Crystal; Space group; Case; Theory; Remark; CBM effective mass [m_0]
MgSn5O6; No. 99; under an applied pressure of 3 GPa; DFT-LDA; doubtful: the gap is so narrow that the bands may be inverted; 0.29